At the r²SCAN+rVV10 level, the pseudomorphic Pd_2ML/Cu(100) surface (remark: the added element's arrangement is assumed) shows an ε_d − E_F of surface-layer Pd of -2.06 eV.